Computed values

When an O atom (of a hydroxyl; neighbours Ga at 2.00 Å (which has 5 O), In at 2.19 Å (5 O), In at 2.40 Å (6 O); H at 0.986 Å; 0.99 Å from the defect) at interstitial H (charge +1; as a hydroxyl; nearest metals Ga at 2.5 Å, In at 2.6 Å, Ga at 2.6 Å, In at 2.7 Å and In at 2.9 Å) in amorphous In-Ga-O with In:Ga = 1:2 (1 eV broadening, energies calibrated against the measured ZnO peak) is calculated with r²SCAN with half a core hole (remark: not checked against measurements; a learned potential made the glass), the peak cross-section of the O K-edge absorption (1st of 2 peaks) is 0.63 Mb and the peak cross-section of the O K-edge absorption (2nd of 2 peaks) is 1.31 Mb.
When an O atom (neighbours In at 2.05 Å (which has 5 O), In at 2.06 Å (5 O), In at 2.28 Å (6 O)) in a-In–Ga–Zn–O with cation ratio In:Ga:Zn = 3:1:1 (non-defective cell, melt-quench realization 5, spectrum broadened by 1 eV, photon energies calibrated using the experimental ZnO peak) is calculated with r²SCAN with a full core hole (remark: not checked against measurements; a learned potential made the glass), the peak cross-section of the O K-edge absorption (1st of 3 peaks) is 0.97 Mb, the peak cross-section of the O K-edge absorption (2nd of 3 peaks) is 0.62 Mb and the peak cross-section of the O K-edge absorption (3rd of 3 peaks) is 0.58 Mb.
We ran r²SCAN with a full core hole on an O atom (neighbours Ga at 1.87 Å (which has 4 O), Zn at 1.96 Å (4 O), Zn at 2.02 Å (3 O), Zn at 2.26 Å (4 O); 2.62 Å from the defect) at an O vacancy (charge 0; the missing O was bonded to 1 Ga and 2 Zn; nearest metals Ga at 1.5 Å, Zn at 1.5 Å, Zn at 1.8 Å, Ga at 3.1 Å and Zn at 3.2 Å) in amorphous Ga-Zn-O with Ga:Zn = 1:5 (1 eV broadening, energies calibrated against the measured ZnO peak) (remark: not checked against measurements; a learned potential made the glass) and found that its peak cross-section of the O K-edge absorption (1st of 2 peaks) is 1.13 Mb and its peak cross-section of the O K-edge absorption (2nd of 2 peaks) is 0.52 Mb.
We ran r²SCAN with half a core hole on an O atom (neighbours Ga at 1.94 Å (which has 4 O), Ga at 2.00 Å (4 O), In at 2.16 Å (6 O), In at 2.52 Å (6 O); 1.98 Å from the defect) at an O vacancy (charge 0; the missing O was bonded to 1 In and 2 Ga; nearest metals In at 1.6 Å, Ga at 1.8 Å, Ga at 2.1 Å, In at 2.9 Å and In at 3.6 Å) in amorphous In-Ga-Zn oxide (In:Ga:Zn = 2:3:1) (1 eV broadening, energy scale calibrated to ZnO's measured peak) (remark: not checked against measurements; a learned potential made the glass) and found that its peak cross-section of the O K-edge absorption (1st of 4 peaks) is 1.03 Mb, its peak cross-section of the O K-edge absorption (2nd of 4 peaks) is 1.18 Mb, its peak cross-section of the O K-edge absorption (3rd of 4 peaks) is 0.52 Mb and its peak cross-section of the O K-edge absorption (4th of 4 peaks) is 0.48 Mb.
When an O atom (neighbours Zn at 1.94 Å (which has 4 O), Zn at 2.03 Å (3 O), In at 2.11 Å (5 O), Zn at 2.22 Å (5 O); 3.25 Å from the defect) at an O vacancy (charge 0; the missing O was bonded to 3 In and 2 Zn; nearest metals Zn at 1.6 Å, In at 1.9 Å, In at 2.4 Å, Zn at 2.4 Å and In at 2.7 Å) in amorphous In-Zn-O with In:Zn = 1:2 (1 eV broadening, energies calibrated against the measured ZnO peak) is calculated with LAK with a full core hole on r²SCAN geometries (remark: not checked against measurements; a learned potential made the glass; includes a lasting rearrangement of the glass), the peak cross-section of the O K-edge absorption (1st of 2 peaks) is 0.93 Mb and the peak cross-section of the O K-edge absorption (2nd of 2 peaks) is 0.62 Mb.
When an O atom (neighbours Zn at 1.91 Å (which has 4 O), Zn at 2.00 Å (4 O), Zn at 2.01 Å (4 O), In at 2.13 Å (4 O); 2.89 Å from the defect) at an O vacancy (charge 0; the missing O was bonded to 1 In and 2 Zn; nearest metals Zn at 1.4 Å, Zn at 1.7 Å, In at 1.9 Å, Zn at 3.4 Å and Zn at 3.5 Å) in amorphous In-Zn-O with In:Zn = 1:1 (1 eV broadening, energies calibrated against the measured ZnO peak) is calculated with LAK with a full core hole on r²SCAN geometries (remark: not checked against measurements; a learned potential made the glass), the peak cross-section of the O K-edge absorption (1st of 2 peaks) is 1.01 Mb and the peak cross-section of the O K-edge absorption (2nd of 2 peaks) is 0.96 Mb.
When an O atom (neighbours Ga at 1.85 Å (which has 4 O), Zn at 2.07 Å (5 O), In at 2.12 Å (4 O); 3.01 Å from the defect) at an O vacancy (charge 0; the missing O was bonded to 3 In and 1 Ga; nearest metals Ga at 1.7 Å, In at 1.9 Å, In at 2.4 Å, In at 2.9 Å and In at 3.5 Å) in a-In–Ga–Zn–O with cation ratio In:Ga:Zn = 10:1:1 (1 eV broadening, energies calibrated against the measured ZnO peak) is calculated with r²SCAN with half a core hole (remark: not checked against measurements; a learned potential made the glass), the peak cross-section of the O K-edge absorption (1st of 3 peaks) is 1.11 Mb, the peak cross-section of the O K-edge absorption (2nd of 3 peaks) is 1.11 Mb and the peak cross-section of the O K-edge absorption (3rd of 3 peaks) is 0.55 Mb.
We ran r²SCAN with half a core hole on an O atom (neighbours Ga at 1.84 Å (which has 4 O), Ga at 1.98 Å (5 O), Ga at 2.00 Å (5 O)) in amorphous Ga-Zn-O with Ga:Zn = 5:1 (non-defective cell, melt-quench realization 5, spectrum broadened by 1 eV, photon energies calibrated using the experimental ZnO peak) (remark: not checked against measurements; a learned potential made the glass) and found that its peak cross-section of the O K-edge absorption (1st of 2 peaks) is 1.32 Mb and its peak cross-section of the O K-edge absorption (2nd of 2 peaks) is 0.77 Mb.